Computed values

| Formula | Space group | Theory | Remark | Direct absorption edge (α = 1 μm⁻¹) [eV] | Theoretical absorption onset energy minus bandgap [eV] | Direct absorption edge (α = 10 μm⁻¹) [eV] | α$_{dir}$(589 nm) [per μm] | Photovoltaic efficiency limit of a 0.5 μm film from direct optical transitions [%] |
|---|---|---|---|---|---|---|---|---|
| Y$_{13}$Gd$_3$O$_{24}$ | #5 | r2SCAN shifted to the HSE06 gap | - | 5.62 | 0.12 | 6.38 | 0.00 | 0.0 |
| Ca$_3$BN$_2$I$_3$ | #155 | r2SCAN+rVV10 shifted to the HSE06 gap | - | 4.85 | 0.18 | 5.11 | 0.00 | 0.0 |
| TcCaF$_6$ | #149 | r2SCAN shifted to the HSE06 gap | - | 4.56 | 0.03 | 7.53 | 0.00 | 0.0 |
| Cr$_2$PbRb$_2$O$_8$ | #166 | r2SCAN shifted to the HSE06 gap | - | 3.86 | 0.23 | 3.89 | 0.00 | 0.1 |
| FeAcTeO$_6$ | #163 | r2SCAN+U shifted to the HSE06 gap | - | 3.83 | 0.09 | 4.85 | 0.00 | 0.1 |
| LiH$_4$IO$_6$·H$_2$O | #2 | r2SCAN+rVV10 shifted to the HSE06 gap | - | 5.24 | 0.54 | 5.83 | 0.00 | 0.0 |
| PrKP$_4$O$_{12}$ | #4 | r2SCAN shifted to the HSE06 gap | 4f levels left out | 7.85 | 0.46 | 8.59 | 0.00 | 0.0 |
| C$_7$H$_8$BrNO$_2$S | #14 | r2SCAN+rVV10 shifted to the HSE06 gap | - | 4.82 | 0.02 | 4.82 | 0.00 | 0.0 |